[r²SCAN+rVV10] tetragonal ZrO2(001) on a bcc W(100) substrate (remark: an idealized interface; this method failed its lab check): inverse interface capacitance with relaxed ions = -0.3 m²/F, added equivalent oxide thickness with relaxed ions = -0.1 Å
[r²SCAN+rVV10] ferroelectric orthorhombic ZrO2(210) on a WC(11-20) substrate (remark: an idealized interface; this method failed its lab check): inverse interface capacitance with relaxed ions = 1.0 m²/F, added equivalent oxide thickness with relaxed ions = 0.4 Å
[r²SCAN+rVV10] TeO2(101) on a Pd(110) substrate (remark: an idealized interface; this method failed its lab check): inverse interface capacitance with relaxed ions = -0.5 m²/F, added equivalent oxide thickness with relaxed ions = -0.2 Å
[r²SCAN+rVV10] YOF(0001) on a phosphorene substrate (remark: an idealized interface; this method failed its lab check): inverse interface capacitance with relaxed ions = 6.0 m²/F, added equivalent oxide thickness with relaxed ions = 2.1 Å